Calculated properties

crystal, space group, system, theory, remark, average DOS within approximately ±0.2 eV of the Fermi level [states/eV per atom]
AuGa, Pnma, "(010) surface, 3.7 Å film", PBEsol, doubtful, 0.381
NbTi5, Cm, "(0 1 0)-oriented surface, 7.1 Å thick", optB88-vdW, -, 1.450